First-principles data

1. SrScPd2Al (space group I-4m2), (100) surface, 8.5 Å film: HSE12s+SOC calculated Eg 0.00 eV
2. MgH2OCl2 (space group Pnma), (001) surface, 5.6 Å film: PBEsol E_vac − E_VBM 5.91 eV
3. Al2Au2Zr(100) surface (space group P4/nmm, tetragonal), 8.1 Å slab: HSE06 work function Φ 4.53 eV
4. ordered Sn0.125Ge0.125Si0.75 (space group Pmm2, orthorhombic), carbon at the germanium position, substitution level 1/4: LDA (remark: doubtful: it includes the strain energy of another functional's geometry) ΔE_sub 1.62 eV
5. Zr3N2 (space group R3m), (11-20) surface, 9.6 Å film: HISS (remark: doubtful: it includes the strain energy of another functional's geometry) surface energy σ 2.27 J/m2
6. cubic titanium trialuminide, silver at the titanium position, substitution level 1/8: LDA (remark: doubtful: it includes the strain energy of another functional's geometry) ΔE_sub 1.96 eV
7. Bi4SnSc5(100) surface (space group I4/m, tetragonal), 9.4 Å slab: r2SCAN work function Φ 4.40 eV
8. TiMo2S6 (space group Cm), sheet, 1 layer: LDA CBM depth below vacuum 6.20 eV
9. antifluorite disodium selenide, arsenic at the selenium position, substitution level 1/8: PBEsol+SOC total spin moment ms of the cell 0.980 μB, highest spin moment of any atom 0.305 μB, magnitude of the largest atomic orbital magnetic moment 0.050 μB
10. Nb2TaC2 (space group R-3m, rhombohedral), scandium at the niobium position, substitution level 1/14: MACE-MPA-0 (machine-learned potential) ΔE_sub 0.06 eV
11. InZnAgTi(110) surface (space group P4mm, tetragonal), 4.2 Å slab: HSE06 (remark: doubtful: it includes the strain energy of another functional's geometry) surface energy σ 1.13 J/m2
12. Zn2SeTe (space group Cm), (010) surface, 8.3 Å film: SG4 CBM depth below vacuum 3.51 eV
13. AlZn2Pd6La3(10-10) surface (space group P-3m1, trigonal), 4.9 Å slab: HSEsol N(E) within ~0.2 eV of EF 0.364 states/eV per atom
14. ordered HgS0.5Se0.5(110) surface (space group I-42d, tetragonal), 12.7 Å slab: HISS calculated Eg 1.35 eV
15. trirutile VTa2O6, tin at the vanadium position, substitution level 1/4: HSE06 (remark: not the ground state) calculated maximum bandgap in the neighbourhood of the Fermi energy 1.028 eV, calculated energy separation between the highest filled and lowest empty states 1.028 eV, total spin moment ms of the cell 9 μB, highest spin moment of any atom 2.568 μB
16. Co8Fe(100) surface (space group I4/mmm, tetragonal), 3.7 Å slab: PBEsol work function Φ 4.46 eV